Calculated properties

| formula | case | functional | remark | energy of a shear domain wall (Frenkel-Kontorova model) [eV/nm] | energy of a tensile domain wall (Frenkel-Kontorova model) [eV/nm] | width of a tensile domain wall (Frenkel-Kontorova model) [nm] |
|---|---|---|---|---|---|---|
| a bilayer of PtSSe (Se-Pt-S from the bottom) on PtSSe (S-Pt-Se from the bottom) sliding from AbC AcB to AbC BaC stacking | sites lettered from the bottom, anions in capitals | DFT-LDA | not checked against measurements | 0.991 | 1.642 | 4.44 |
| parallel bilayer WGe2N4, AbBcBbA BcCaCcB → AbBcBbA CaAbAaC sliding | anion positions in capital letters, lowest atomic plane first | DFT-LDA | not checked against measurements | 1.592 | 2.729 | 11.05 |
| bilayer of H-MoSTe (S-Mo-Te from the bottom) on H-MoSTe (Te-Mo-S from the bottom) sliding from AbA BcB to AbA CaC stacking | anion positions in capital letters, lowest atomic plane first | r2SCAN+rVV10 | not checked against measurements | 0.925 | 1.478 | 6.03 |